DD-PBE0 on HSE06 geometries gives the Li_Zn-Zn_Ga associate in InGaZnO₄ (P2/m, no. 10) (Ga and Zn ordered in rows, charge -1, spin 1/2, about C1 symmetry, nucleus: In with 6 O at 2.14 to 2.25 Å, 3.11 Å from the atom with the most spin) a quadrupole coupling eQVzz/h of ¹¹⁵In of 193 MHz and a net spin on the atom (in its Voronoi cell) of -0.002 electrons. r2SCAN on HSE06 geometries gives C on O's site in bixbyite In2O3 (Ia-3) (charge +3, spin 1/2, about C1 symmetry, nucleus: In with 5 O at 2.09 to 2.18 Å, 4.19 Å from the atom with the most spin) (remark: this charge is never the stable one) a quadrupole coupling eQVzz/h of ¹¹⁵In of 306 MHz and a net spin on the atom (in its Voronoi cell) of 0.015 electrons.